Crystal & Symmetry & Functional & Shear modulus [GPa] & Young's modulus [GPa] \\
\hline
Rb5Nb4VO15 & P1 & r2SCAN+rVV10 & 28.1 & 73.1 \\